Computed values

Calculations on YMgO(BO3) (Pnma, No. 62) with HSE06 yield a computed electronic band gap of 6.13 eV.
Calculations on MgSn5Te6 (C2/m, No. 12) with r2SCAN+rVV10 yield a distance to the convex hull of 20 meV atom⁻¹, a cohesive energy (E_coh) of 3.24 eV per atom, a theoretical density of 6.20 g/cc and a formation energy per atom including spin-orbit coupling of -0.375 eV per atom.